Simulation summary

- Pd4In3 (R-3), Sn substituting for In, 1 in 12: hybrid DFT (HSE06) density of states within about 0.4 eV of the Fermi level 0.268 states/eV per atom
- ZrCoC (No. 189), neutral Cᵢ, calculated in a cell of 27 atoms: r2SCAN+rVV10 density of states within about 0.4 eV of the Fermi level 0.319 states/eV per atom, spin polarisation near the Fermi level 5.63 %, net spin moment of the cell 8.838 μB, largest spin moment on one atom 1.301 μB
- Nb₃Rh (No. 225), neutral v(Rh), calculated in a cell of 32 atoms: r2SCAN+SOC density of states within about 0.4 eV of the Fermi level 0.656 states/eV per atom
- RuCoNi₂Si₈ (No. 139), neutral Ni(Si) (site 2 of 2), calculated in a cell of 24 atoms: DFT (r2SCAN) density of states within about 0.4 eV of the Fermi level 0.360 states/eV per atom
- Pt5Ag3 (Cm): HSE03 density of states within about 0.4 eV of the Fermi level 0.597 states/eV per atom
- K₂TaSnO₆ (No. 225): HISS density of states within about 0.4 eV of the Fermi level 0.418 states/eV per atom
- Sc₃AsS₂ (No. 12): WC density of states within about 0.4 eV of the Fermi level 0.456 states/eV per atom
- VMnGaC (No. 164), Co(Mn), site fraction 1/8: DFT (r2SCAN) density of states within about 0.4 eV of the Fermi level 0.441 states/eV per atom, spin polarisation near the Fermi level -25.46 %, net spin moment of the cell 16.42 μB, largest spin moment on one atom 2.532 μB
- NbWMo2Se8 (Cm): rVV10 density of states within about 0.4 eV of the Fermi level 0.369 states/eV per atom
- inverse perovskite La₃InO, Bi(In), site fraction 1/8: DFT-PBEsol (remark: doubtful) density of states within about 0.4 eV of the Fermi level 0.762 states/eV per atom
- TaCu3Zn2 (P4/mmm), neutral H interstitial, 24-atom cell: DFT-PBEsol density of states within about 0.4 eV of the Fermi level 0.367 states/eV per atom
- VCr2Co5 (I4/mmm): DFT (r2SCAN) density of states within about 0.4 eV of the Fermi level 1.146 states/eV per atom
- MgNb₂C (No. 8): HSE03 (remark: doubtful: the average over energy may be far from the value at the Fermi level itself, and can even change the other way) density of states within about 0.4 eV of the Fermi level 0.469 states/eV per atom
- Zr₅Te₄ (No. 87), Na(Zr) (12-fold site), site fraction 1/15: DFT-PBEsol density of states within about 0.4 eV of the Fermi level 0.629 states/eV per atom
- Fe4Co2PtNi9 (Pmmm), Ga substituting for Ni (site 2 of 5), 11.1% Ga: DFT-PBEsol density of states within about 0.4 eV of the Fermi level 0.905 states/eV per atom, spin polarisation near the Fermi level -55.70 %, net spin moment of the cell 18.88 μB, largest spin moment on one atom 2.887 μB
- ordered BaZnGe₀.₅Sn₀.₅ (No. 187): DFT-PBEsol density of states within about 0.4 eV of the Fermi level 0.404 states/eV per atom
- Mg₆In₂N (No. 225): hybrid DFT (HSE06) density of states within about 0.4 eV of the Fermi level 0.359 states/eV per atom
- V₂TaMoS₈ (No. 25), As(S) (site 4 of 4), site fraction 1/16: vdW-DF-cx density of states within about 0.4 eV of the Fermi level 0.473 states/eV per atom, net spin moment of the cell 0.002 μB, largest spin moment on one atom 0.001 μB
- VCrFe₂ (No. 216), Ru(Fe) (next to 4 Cr and 4 Fe), doped with 6.25% ruthenium: DFT-PBEsol density of states within about 0.4 eV of the Fermi level 1.058 states/eV per atom, spin polarisation near the Fermi level 21.52 %, net spin moment of the cell 23.41 μB, largest spin moment on one atom 1.912 μB
- Ti₂VCN₂ (No. 139), Ni(V), site fraction 1/5: DFT (LDA) density of states within about 0.4 eV of the Fermi level 0.416 states/eV per atom
- Y₂ScAs₂ (No. 127), neutral v(Y), calculated in a cell of 30 atoms: hybrid DFT (HSE06) density of states within about 0.4 eV of the Fermi level 0.464 states/eV per atom
- Ti₆ZnBi (No. 200), In(Bi), site fraction 1/4: DFT (r2SCAN) density of states within about 0.4 eV of the Fermi level 1.298 states/eV per atom
- Ca2PtPd3Ga4 (C222), Cd substituting for Ga (site 2 of 3), 1 in 12: DFT-PBEsol density of states within about 0.4 eV of the Fermi level 0.445 states/eV per atom
- Rh₂Ga₅ (No. 2), neutral v(Rh), calculated in a cell of 28 atoms: hybrid DFT (HSE06) density of states within about 0.4 eV of the Fermi level 0.207 states/eV per atom